Computed values

B27-titanium monoboride, biaxially strained by -1.2% in the (010) plane by r2SCAN meta-GGA => DOS near E_F (about ±0.2 eV) 0.449 states/eV per atom, energy relative to the unstrained structure 5.227 meV/atom, mean biaxial stress (tension positive) -6.754 GPa
MoRu₂Zn (Fm3̄m) by HSEsol => calculated E_g 0.00 eV
ordered Sr₂Sn₀.₇₅Ge₀.₂₅P₂ (P1) by r2SCANh => calculated E_g 1.13 eV
BeZnSi2P4 (Aem2) by sX-LDA => calculated E_g 0.32 eV
Pt₆Ti₅W (Cmmm) by r2SCAN+D3(BJ) => DOS near E_F (about ±0.4 eV) 0.754 states/eV per atom
Se₃Te₂ (Cc) by rev-vdW-DF2 => mean atomic volume 34.8 Å^3/atom
Ag₂LaLuO₆ (R32) by r2SCAN meta-GGA => ΔH_f -1.84 eV/atom
Co₇Fe₂Ni₃ (Cm) by HSE06 hybrid DFT => magnetization M 1.82 μ_B/atom
Mn₂Ni₄PdPt (Pmmm) by HISS => calculated E_g 0.00 eV
Ir2ZnAl (P42/mmc) by GAM => mean atomic volume 13.7 Å^3/atom
SbS2 (C2/m), started as C2 by PET-OMAD-S (machine-learned potential) (remark: doubtful: it includes the strain energy of another functional's geometry) => ΔH_f -0.24 eV/atom
Au₂FeIn (Pmmm) by DFT-LDA => mean atomic volume 16.0 Å^3/atom